First-principles data

* Y3Zn3Si2 (Cmcm): r2SCAN single-crystal elastic constant C11 165 GPa, single-crystal elastic constant C12 56.7 GPa, single-crystal elastic constant C13 52.3 GPa, single-crystal elastic constant C22 137 GPa, single-crystal elastic constant C23 40.8 GPa, single-crystal elastic constant C33 132 GPa
* Zn3Rh4Fe (Pmmm): r2SCAN single-crystal elastic constant C11 277 GPa, single-crystal elastic constant C12 161 GPa, single-crystal elastic constant C13 162 GPa, single-crystal elastic constant C22 330 GPa, single-crystal elastic constant C23 106 GPa, single-crystal elastic constant C33 327 GPa
* C10H6N2O2 (P-1): r²SCAN+rVV10 single-crystal elastic constant C45 -2.5 GPa, single-crystal elastic constant C46 -1.6 GPa, single-crystal elastic constant C56 -0.3 GPa
* MnGeF6 (P21/c): r²SCAN+U single-crystal elastic constant C11 45.8 GPa, single-crystal elastic constant C12 25.8 GPa, single-crystal elastic constant C13 -16.3 GPa, single-crystal elastic constant C22 65.2 GPa, single-crystal elastic constant C23 -1.8 GPa, single-crystal elastic constant C33 111 GPa
* Ga3Nb4Ta (I4/mcm): r2SCAN single-crystal elastic constant C11 349 GPa, single-crystal elastic constant C12 101 GPa, single-crystal elastic constant C13 101 GPa, single-crystal elastic constant C33 307 GPa, single-crystal elastic constant C44 60.2 GPa, single-crystal elastic constant C66 117 GPa
* Pd6AuIn (P-6m2): r2SCAN single-crystal elastic constant C11 217 GPa, single-crystal elastic constant C12 167 GPa, single-crystal elastic constant C13 119 GPa, single-crystal elastic constant C33 266 GPa, single-crystal elastic constant C44 32.3 GPa
* NbCoSr4O8 (Cmmm): r²SCAN+U single-crystal elastic constant C44 71.1 GPa, single-crystal elastic constant C55 104 GPa, single-crystal elastic constant C66 69.7 GPa
* Ga2RhNiCo2Mn2 (P-4m2): r2SCAN single-crystal elastic constant C11 326 GPa, single-crystal elastic constant C12 59.0 GPa, single-crystal elastic constant C13 151 GPa, single-crystal elastic constant C33 233 GPa, single-crystal elastic constant C44 134 GPa, single-crystal elastic constant C66 47.1 GPa
* Ba10(PO4)6S (P-3): r2SCAN single-crystal elastic constant C11 101 GPa, single-crystal elastic constant C12 43.8 GPa, single-crystal elastic constant C13 46.9 GPa, single-crystal elastic constant C33 116 GPa, single-crystal elastic constant C44 30.8 GPa, single-crystal elastic constant C14 -2.3 GPa
* LaZnFeTiO6 (Pc): r²SCAN+U single-crystal elastic constant C46 -0.1 GPa
* Ta2Mn3Fe (R-3m): r2SCAN single-crystal elastic constant C11 309 GPa, single-crystal elastic constant C12 97.6 GPa, single-crystal elastic constant C13 101 GPa, single-crystal elastic constant C33 359 GPa, single-crystal elastic constant C44 116 GPa, single-crystal elastic constant C14 11.6 GPa
* Ta3NdO9 (P21/m): r2SCAN single-crystal elastic constant C44 65.7 GPa, single-crystal elastic constant C55 116 GPa, single-crystal elastic constant C66 87.5 GPa, single-crystal elastic constant C15 -0.4 GPa, single-crystal elastic constant C25 13.5 GPa, single-crystal elastic constant C35 -0.3 GPa
* alpha-niobium oxyphosphate: r2SCAN single-crystal elastic constant C16 1.7 GPa
* Ti2VIr2CuAl2 (P-4m2): r2SCAN single-crystal elastic constant C11 341 GPa, single-crystal elastic constant C12 81.6 GPa, single-crystal elastic constant C13 157 GPa, single-crystal elastic constant C33 274 GPa, single-crystal elastic constant C44 130 GPa, single-crystal elastic constant C66 64.3 GPa
* Sr3In2P4 (C2/c): r²SCAN+rVV10 single-crystal elastic constant C46 -6.7 GPa
* Cd3Hg2SeS4 (I-4m2): r²SCAN+rVV10 single-crystal elastic constant C11 83.8 GPa, single-crystal elastic constant C12 37.6 GPa, single-crystal elastic constant C13 54.9 GPa, single-crystal elastic constant C33 70.2 GPa, single-crystal elastic constant C44 19.2 GPa, single-crystal elastic constant C66 7.9 GPa
* SnSrS3 (Pnma): r2SCAN single-crystal elastic constant C44 35.0 GPa, single-crystal elastic constant C55 29.0 GPa, single-crystal elastic constant C66 41.5 GPa
* Tb2GeB2O8 (Pbcn): r2SCAN single-crystal elastic constant C44 78.0 GPa, single-crystal elastic constant C55 72.9 GPa, single-crystal elastic constant C66 93.2 GPa
* Mg5B3O9F (Pnma): r2SCAN single-crystal elastic constant C11 210 GPa, single-crystal elastic constant C12 79.6 GPa, single-crystal elastic constant C13 73.0 GPa, single-crystal elastic constant C22 237 GPa, single-crystal elastic constant C23 70.8 GPa, single-crystal elastic constant C33 313 GPa
* Mn5(HPO4)2(PO4)2·4H2O (C2/c): r²SCAN+U single-crystal elastic constant C46 -5.9 GPa
* CdMgS2 (C2/m): r2SCAN single-crystal elastic constant C11 93.9 GPa, single-crystal elastic constant C12 48.8 GPa, single-crystal elastic constant C13 35.9 GPa, single-crystal elastic constant C22 95.3 GPa, single-crystal elastic constant C23 62.7 GPa, single-crystal elastic constant C33 94.4 GPa
* InPdEr (P-62m): r2SCAN single-crystal elastic constant C11 142 GPa, single-crystal elastic constant C12 85.5 GPa, single-crystal elastic constant C13 83.7 GPa, single-crystal elastic constant C33 114 GPa, single-crystal elastic constant C44 46.8 GPa
* Au3In2Ga (Cmcm): r2SCAN single-crystal elastic constant C44 45.6 GPa, single-crystal elastic constant C55 38.4 GPa, single-crystal elastic constant C66 4.3 GPa
* Hf2Al3 (P4/m): r2SCAN single-crystal elastic constant C11 212 GPa, single-crystal elastic constant C12 66.0 GPa, single-crystal elastic constant C13 72.9 GPa, single-crystal elastic constant C33 183 GPa, single-crystal elastic constant C44 110 GPa, single-crystal elastic constant C66 71.7 GPa